{"formula": "MgZr3Ti2", "sg": "P4/mmm", "xc": "HSE06", "electronic DOS in a window of about ±0.2 eV centered on the Fermi energy [states/eV per atom]": 0.722, "arithmetic mean of the Voigt and Reuss shear moduli [GPa]": 48.94, "Young's modulus (Voigt–Reuss–Hill average) [GPa]": 123.0, "elastic stiffness coefficient c11 [GPa]": 165.2, "elastic stiffness coefficient c12 [GPa]": 36.99, "elastic stiffness coefficient c13 [GPa]": 52.62}